First-principles data

Formula & Symmetry & lab value & Functional & Result \\
\hline
rhombohedral Fe7Al3 & R-3m & - & r²SCAN & calculated density 6.42 g cm⁻³; energy relative to competing phases 73 meV per atom; cohesive energy 4.48 eV per atom; DOS at the Fermi level 0.99 per eV per atom \\
orthorhombic K2PdO2 & Immm & density = 4.44 g/cm³ (X-ray density, X-ray diffraction) & r²SCAN & calculated density 4.48 g cm⁻³; energy relative to competing phases -75 meV per atom; cohesive energy 3.48 eV per atom \\
tetragonal LiSrN & P42/mmc & - & r²SCAN+rVV10 & calculated density 3.37 g cm⁻³; energy relative to competing phases -16 meV per atom; cohesive energy 3.43 eV per atom \\
cubic MgBe3Te4 & P-43m & - & r²SCAN & calculated density 4.60 g cm⁻³; energy relative to competing phases 69 meV per atom; cohesive energy 3.32 eV per atom \\
calcium metasilicate-walstromite & - & density = 2.9 g/cm³ (wollastonite, specific gravity) & r²SCAN & calculated density 3.08 g cm⁻³; energy relative to competing phases 14 meV per atom; cohesive energy 6.32 eV per atom \\
tetragonal Sc3HfO & P4/mmm & - & r²SCAN+rVV10 & calculated density 5.93 g cm⁻³; energy relative to competing phases 131 meV per atom; cohesive energy 5.62 eV per atom; DOS at the Fermi level 0.84 per eV per atom \\
orthorhombic Sc3FeC4 & Immm & - & r²SCAN & calculated density 4.42 g cm⁻³; energy relative to competing phases -17 meV per atom; cohesive energy 6.40 eV per atom; DOS at the Fermi level 0.25 per eV per atom \\
monoclinic La2Cu2Al & C2/c & - & r²SCAN & calculated density 6.36 g cm⁻³; energy relative to competing phases 17 meV per atom; cohesive energy 4.13 eV per atom; DOS at the Fermi level 0.67 per eV per atom \\
cubic Li2RhGa & F-43m & - & r²SCAN & calculated density 5.91 g cm⁻³; energy relative to competing phases -45 meV per atom; cohesive energy 3.35 eV per atom; DOS at the Fermi level 0.31 per eV per atom \\
rhombohedral Y4As3 & R-3m & - & rev-vdW-DF2 & calculated density 5.23 g cm⁻³; energy relative to competing phases 52 meV per atom; DOS at the Fermi level 0.36 per eV per atom \\
orthorhombic ZnSO3 & Pnma & - & r²SCAN & calculated density 4.44 g cm⁻³; energy relative to competing phases 146 meV per atom; cohesive energy 3.95 eV per atom \\
LaPd2Ga3 & P6/mmm & - & GGA-PBEsol & calculated density 8.66 g cm⁻³; energy relative to competing phases 16 meV per atom; DOS at the Fermi level 0.40 per eV per atom \\
β-tungsten monoboride & Cmcm & density = 16 g/cm³ (β) & optB86b-vdW & calculated density 15.52 g cm⁻³; energy relative to competing phases 13 meV per atom; DOS at the Fermi level 0.40 per eV per atom \\
rhombohedral Hf3ON & R3c & - & r²SCAN & calculated density 13.57 g cm⁻³; energy relative to competing phases 103 meV per atom; cohesive energy 7.21 eV per atom; DOS at the Fermi level 0.41 per eV per atom \\
cubic Ni2MnAl & Fm-3m & - & r²SCAN & calculated density 6.91 g cm⁻³; energy relative to competing phases -14 meV per atom; cohesive energy 4.53 eV per atom; DOS at the Fermi level 0.77 per eV per atom \\
orthorhombic CsNdHgSe3 & Cmcm & density = 6.219 g/cm³ (orthorhombic, 153 K, calculated from X-ray cell) & HSE & calculated density 5.88 g cm⁻³; energy relative to competing phases -25 meV per atom \\
hexagonal CePd2Ga3 & P6/mmm & - & r²SCAN & calculated density 8.67 g cm⁻³; energy relative to competing phases 13 meV per atom; DOS at the Fermi level 0.53 per eV per atom \\
Er3Ga5O12 garnet & - & density = 7.49 g/cm³ (garnet) & HSE06+D3 & calculated density 7.77 g cm⁻³; energy relative to competing phases -35 meV per atom \\
rhombohedral Sr6CdZr(BO3)6 & R-3 & - & r²SCAN & calculated density 4.45 g cm⁻³; energy relative to competing phases 0 meV per atom; cohesive energy 6.30 eV per atom \\
trigonal Er2SiBr2 & P-3m1 & - & HSE06+D3 & calculated density 6.49 g cm⁻³; energy relative to competing phases -5 meV per atom \\
Pb6S5 & C2/m & - & optB86b-vdW & calculated density 7.71 g cm⁻³; energy relative to competing phases 94 meV per atom; DOS at the Fermi level 0.07 per eV per atom \\
orthorhombic SmLuO3 & Pnma & - & r²SCAN+rVV10 & calculated density 8.92 g cm⁻³; energy relative to competing phases 18 meV per atom \\
olivine iron silicon sulfide & - & - & r²SCAN & calculated density 3.49 g cm⁻³; energy relative to competing phases 37 meV per atom; cohesive energy 4.29 eV per atom \\
trigonal SbS & P-3m1 & - & rev-vdW-DF2 & calculated density 5.00 g cm⁻³; energy relative to competing phases 51 meV per atom; DOS at the Fermi level 0.07 per eV per atom \\